First-principles data

MgCu2ZnO4 (Pm) (at the lattice parameters of MgCd2ZnO4) was studied in vdW-DF, where its near-Fermi-level density of states (DOS, window half-width ≈ 0.2 eV) equals 0.793 states/eV per atom and its largest single-site spin moment (m_max) equals 0.000 μB.
Co5CuSn6 (P-3m1) was studied in DFT-LDA, where its calculated density equals 9.098 g/cm³, its ⟨d_NN⟩ equals 2.524 Å, its cell parameter a equals 3.865 Å, its c-axis lattice parameter equals 15.11 Å and its mean bond length between the Co site and its 8 nearest neighbours equals 2.540 Å.
Within PET-OMAD-S (machine-learned potential), Li6InAuS4 (R-3) is found to have a minimum optical phonon frequency ω_min at the Γ point (imaginary modes negative) of -46.89 cm⁻¹.
InGaSSe (P3m1) (+2.4% (0001) biaxial strain) was studied in DFT-LDA, where its ΔE vs. the undeformed cell equals 8.410 meV per atom and its half-trace of the in-plane stress tensor (compression negative) equals 2.332 GPa.
Within WC, Ta4Nb4As3P5 (Pm) is found to have a calculated energy gap of 0.00 eV.
Within DFT (PBEsol), a two-dimensional (2D) nanosheet of HfZrS2Se2 (biaxial in-plane strain ε = -0.75%) is found to have an ionisation energy of 5.81 eV.
TiS2 (P-3m1) (+1.5% biaxial strain in the (0001) plane) was studied in GFN1-xTB (tight binding) (remark: doubtful: it relaxed to a cell whose proportions differ from the given one's by over 8%; without LO-TO splitting), where its highest phonon wavenumber at q = 0 (without LO–TO splitting) equals 307 cm⁻¹.
Within DFT-LDA, Ti3MoN2 (Imm2) is found to have a V/N of 11.9 Å3/atom.
Within r2SCAN meta-GGA, WO3 (P-421m) (uniaxially strained by +1.5% along [110]) (remark: without LO-TO splitting) is found to have a highest phonon wavenumber at q = 0 (without LO–TO splitting) of 1051 cm⁻¹.
Pb2AlNbO6 (Pmm2) was studied in DFT-LDA, where its calculated energy gap equals 1.35 eV.
Ag2SnBr6 (Fm-3m) was studied in PBE+rVV10L, where its conduction-band effective mass equals 0.48 mₑ.
Within DFT (PBE), Hf3Sn3N8 (P-6) is found to have a ΔE_f of -0.54 eV per atom.